YNbO4 in #115, at 6 GPa by revTPSS (remark: doubtful) -> average electron effective mass 0.57 m₀
PbHg4S5 in #44, (100) biaxial strain, ε∥ = +2%, ε⊥ = 0 by DFT-LDA -> average electron effective mass 0.41 m₀
Zn4Sn2SiGeN8 in #1, (001) biaxial strain, ε∥ = -3%, ε⊥ = 0 by GGA-PBE -> average electron effective mass 0.17 m₀
Ta3VO10 in #6, biaxial ε∥ = -3%, (001) plane by r²SCAN -> average electron effective mass 3.33 m₀